Compound & Space group & System & Method & Remark & Result \\
\hline
rhombohedral barium metatitanate & - & argon interstitial & r²SCAN & the spin is unsure; a lower state may be missing; the guest may have taken a host atom's site & number of singly occupied orbitals in the +3 charge state 1; number of singly occupied orbitals in the +2 charge state 0.0; number of singly occupied orbitals in the 0 charge state 0.0; local magnetic moment on the Ar atom in charge state +3, within its PAW sphere 0.00 μ_B \\
WO$_{3}$ (tungstia) & No. 14 & silicon atom occupying a tungsten lattice site & r²SCAN & - & number of singly occupied orbitals in the +1 charge state 1; number of singly occupied orbitals in the 0 charge state 0.0; number of singly occupied orbitals in the -2 charge state 0.0 \\
In$_{3}$AlAs$_{4}$ & No. 215 & tantalum atom occupying an indium lattice site, an ordered alloy & r2SCAN+rVV10 & the spin is unsure & number of singly occupied orbitals in the +2 charge state 0.0; number of singly occupied orbitals in the +1 charge state 1; number of singly occupied orbitals in the 0 charge state 2; local magnetic moment on the Ta atom in charge state +1, within its PAW sphere 0.66 μ_B; local magnetic moment on the Ta atom in charge state 0, within its PAW sphere 1.18 μ_B \\
polar orthorhombic zirconium(IV) oxide & - & gold interstitial & r²SCAN & the spin is unsure; a lower state may be missing & number of singly occupied orbitals in the +4 charge state 1; number of singly occupied orbitals in the +3 charge state 0.0; number of singly occupied orbitals in the +1 charge state 0.0; local magnetic moment on the Au atom in charge state +4, within its PAW sphere 0.27 μ_B \\
rhombohedral diantimony tritelluride & - & tantalum atom occupying an antimony lattice site & r2SCAN+rVV10 & the spin is unsure & number of singly occupied orbitals in the +2 charge state 0.0; number of singly occupied orbitals in the +1 charge state 1; number of singly occupied orbitals in the 0 charge state 2; local magnetic moment on the Ta atom in charge state +1, within its PAW sphere 0.64 μ_B; local magnetic moment on the Ta atom in charge state 0, within its PAW sphere 0.90 μ_B \\
4H-SiC & P63mc & Ir on C's site, on the 2a site with 4 Si neighbours at a mean 1.89 Å & r²SCAN & - & number of singly occupied orbitals in the +1 charge state 0.0; number of singly occupied orbitals in the 0 charge state 1; number of singly occupied orbitals in the -1 charge state 0.0 \\
InAl7N8 & Cm & interstitial Ni, an ordered alloy & r²SCAN & a lower state may be missing & number of singly occupied orbitals in the +2 charge state 2; number of singly occupied orbitals in the +1 charge state 1; number of singly occupied orbitals in the 0 charge state 0.0; local magnetic moment on the Ni atom in charge state +2, within its PAW sphere 1.41 μ_B; local magnetic moment on the Ni atom in charge state +1, within its PAW sphere 0.82 μ_B \\
Si2ON2 & Cmc21 & Re on Si's site & r²SCAN & the spin is unsure & number of singly occupied orbitals in the +2 charge state 1; number of singly occupied orbitals in the +1 charge state 2; number of singly occupied orbitals in the 0 charge state 1; number of singly occupied orbitals in the -2 charge state 1; number of singly occupied orbitals in the -3 charge state 0.0; number of singly occupied orbitals in the -4 charge state 1 \\
GeSi3 & P-4m2 & In on Ge's site, an ordered alloy & r²SCAN & - & number of singly occupied orbitals in the 0 charge state 1; number of singly occupied orbitals in the -1 charge state 0.0; local magnetic moment on the In atom in charge state 0, within its PAW sphere 0.06 μ_B \\
cubic yttrium sesquioxide & - & silicon atom occupying an oxygen lattice site & r²SCAN & - & number of singly occupied orbitals in the -2 charge state 0.0 \\
beta-Ga2O3 & C2/m & P on O's site, on the 4i site with 3 Ga neighbours at a mean 1.87 Å & r²SCAN & - & number of singly occupied orbitals in the +5 charge state 0.0; number of singly occupied orbitals in the +1 charge state 0.0; number of singly occupied orbitals in the 0 charge state 1; number of singly occupied orbitals in the -1 charge state 0.0 \\
magnesium aluminium oxide spinel & No. 227 & arsenic atom occupying an aluminum lattice site & r²SCAN & - & number of singly occupied orbitals in the +2 charge state 0.0; number of singly occupied orbitals in the 0 charge state 0.0; number of singly occupied orbitals in the -2 charge state 0.0; number of singly occupied orbitals in the -3 charge state 1; number of singly occupied orbitals in the -4 charge state 0.0; local magnetic moment on the As atom in charge state -3, within its PAW sphere 0.33 μ_B \\
MgZn$_{7}$Se$_{8}$ & No. 216 & zirconium atom occupying a magnesium lattice site, an ordered alloy & r²SCAN & the spin is unsure & number of singly occupied orbitals in the +2 charge state 0.0; number of singly occupied orbitals in the +1 charge state 1; number of singly occupied orbitals in the 0 charge state 2; local magnetic moment on the Zr atom in charge state +1, within its PAW sphere 0.65 μ_B; local magnetic moment on the Zr atom in charge state 0, within its PAW sphere 1.16 μ_B \\
1T-hafnium(IV) sulfide & No. 164 & tantalum interstitial & r2SCAN+rVV10 & a lower state may be missing; the spin is unsure & number of singly occupied orbitals in the +5 charge state 0.0; number of singly occupied orbitals in the +4 charge state 1; number of singly occupied orbitals in the +2 charge state 1; number of singly occupied orbitals in the +1 charge state 2; number of singly occupied orbitals in the 0 charge state 1; local magnetic moment on the Ta atom in charge state +4, within its PAW sphere 0.40 μ_B \\
YAl$_{3}$N$_{4}$ & No. 8 & cobalt interstitial, an ordered alloy & r²SCAN & a lower state may be missing & number of singly occupied orbitals in the +3 charge state 0.0; number of singly occupied orbitals in the +2 charge state 1; number of singly occupied orbitals in the +1 charge state 2; number of singly occupied orbitals in the 0 charge state 1; number of singly occupied orbitals in the -1 charge state 0.0; local magnetic moment on the Co atom in charge state +2, within its PAW sphere 0.89 μ_B \\
HfZrO4 & P-1 & Al on Zr's site, an ordered alloy & r²SCAN & - & number of singly occupied orbitals in the +1 charge state 0.0; number of singly occupied orbitals in the 0 charge state 1; number of singly occupied orbitals in the -1 charge state 0.0 \\
YAG (yttrium aluminium garnet) & No. 230 & phosphorus atom occupying an oxygen lattice site & r²SCAN & - & number of singly occupied orbitals in the +5 charge state 0.0; number of singly occupied orbitals in the +3 charge state 0.0; number of singly occupied orbitals in the +1 charge state 0.0; number of singly occupied orbitals in the 0 charge state 1; number of singly occupied orbitals in the -1 charge state 0.0; local magnetic moment on the P atom in charge state 0, within its PAW sphere 0.34 μ_B \\
α-Si3N4 & P31c & In on Si's site, on the 6c site with 4 N neighbours at a mean 1.74 Å & r²SCAN & - & number of singly occupied orbitals in the +1 charge state 0.0; number of singly occupied orbitals in the 0 charge state 1; number of singly occupied orbitals in the -1 charge state 0.0; number of singly occupied orbitals in the -3 charge state 0.0 \\
sphalerite zinc monoselenide & - & antimony atom occupying a selenium lattice site & r²SCAN & the spin is unsure & number of singly occupied orbitals in the 0 charge state 1; number of singly occupied orbitals in the -1 charge state 0.0 \\
B-Nb2O5 & C2/c & interstitial Ru & r²SCAN & the spin is unsure; a lower state may be missing & number of singly occupied orbitals in the +6 charge state 2; number of singly occupied orbitals in the +5 charge state 3; number of singly occupied orbitals in the +4 charge state 2; number of singly occupied orbitals in the +3 charge state 1; number of singly occupied orbitals in the +2 charge state 0.0; number of singly occupied orbitals in the +1 charge state 1 \\
C & Fd-3m & vanadium (V, which isn't a vacancy) on C's site & r²SCAN & - & number of singly occupied orbitals in the +1 charge state 0.0; number of singly occupied orbitals in the 0 charge state 1; number of singly occupied orbitals in the -1 charge state 2; local magnetic moment on the V atom in charge state 0, within its PAW sphere 0.90 μ_B; local magnetic moment on the V atom in charge state -1, within its PAW sphere 1.69 μ_B \\
CuAu-ordered GaAlAs$_{2}$ & - & tantalum atom occupying a gallium lattice site, an ordered alloy & r²SCAN & the spin is unsure & number of singly occupied orbitals in the +2 charge state 0.0; number of singly occupied orbitals in the +1 charge state 1; number of singly occupied orbitals in the 0 charge state 2; local magnetic moment on the Ta atom in charge state +1, within its PAW sphere 0.63 μ_B; local magnetic moment on the Ta atom in charge state 0, within its PAW sphere 1.19 μ_B \\
3R-moly disulfide & No. 160 & magnesium interstitial & r2SCAN+rVV10 & a lower state may be missing & number of singly occupied orbitals in the +2 charge state 0.0; number of singly occupied orbitals in the +1 charge state 1; local magnetic moment on the Mg atom in charge state +1, within its PAW sphere 0.02 μ_B \\
wurtzite zinc monoxide & No. 186 & antimony atom occupying a zinc lattice site & r²SCAN & - & number of singly occupied orbitals in the +3 charge state 0.0; number of singly occupied orbitals in the +2 charge state 1; number of singly occupied orbitals in the +1 charge state 0.0; local magnetic moment on the Sb atom in charge state +2, within its PAW sphere 0.14 μ_B \\
zinc-blende aluminum monophosphide & - & tin atom occupying an aluminum lattice site & r²SCAN & - & number of singly occupied orbitals in the +1 charge state 0.0; number of singly occupied orbitals in the 0 charge state 1 \\
ferroelectric orthorhombic hafnium(IV) oxide & - & argon interstitial & r²SCAN & the spin is unsure; a lower state may be missing & number of singly occupied orbitals in the +4 charge state 0.0; number of singly occupied orbitals in the 0 charge state 0.0; number of singly occupied orbitals in the -1 charge state 1; number of singly occupied orbitals in the -2 charge state 0.0; local magnetic moment on the Ar atom in charge state -1, within its PAW sphere 0.01 μ_B \\
A-lanthanum sesquioxide & - & cerium atom occupying a lanthanum lattice site & r²SCAN & the spin is unsure & number of singly occupied orbitals in the +1 charge state 0.0; number of singly occupied orbitals in the 0 charge state 1; number of singly occupied orbitals in the -1 charge state 2; local magnetic moment on the Ce atom in charge state 0, within its PAW sphere 0.94 μ_B \\
diamond-cubic Ge & Fd-3m & Co on Ge's site & r²SCAN & - & number of singly occupied orbitals in the 0 charge state 1; number of singly occupied orbitals in the -1 charge state 2; local magnetic moment on the Co atom in charge state 0, within its PAW sphere 1.20 μ_B; local magnetic moment on the Co atom in charge state -1, within its PAW sphere 1.58 μ_B \\
AlSb & F-43m & W on Al's site & r2SCAN+rVV10 & the spin is unsure & number of singly occupied orbitals in the +1 charge state 2; number of singly occupied orbitals in the 0 charge state 3; local magnetic moment on the W atom in charge state +1, within its PAW sphere 1.76 μ_B; local magnetic moment on the W atom in charge state 0, within its PAW sphere 2.27 μ_B \\
alpha-Al2O3 & R-3c & Ba on Al's site & r²SCAN & - & number of singly occupied orbitals in the 0 charge state 1; number of singly occupied orbitals in the -1 charge state 0.0 \\
hexagonal boron nitride & - & iron atom occupying a boron lattice site & r2SCAN+rVV10 & - & number of singly occupied orbitals in the 0 charge state 5; number of singly occupied orbitals in the -1 charge state 4; number of singly occupied orbitals in the -2 charge state 3; local magnetic moment on the Fe atom in charge state 0, within its PAW sphere 3.78 μ_B; local magnetic moment on the Fe atom in charge state -1, within its PAW sphere 3.27 μ_B; local magnetic moment on the Fe atom in charge state -2, within its PAW sphere 2.76 μ_B \\
wurtzite InN & P63mc & Si on N's site & r²SCAN & - & number of singly occupied orbitals in the +4 charge state 1; local magnetic moment on the Si atom in charge state +4, within its PAW sphere 0.11 μ_B \\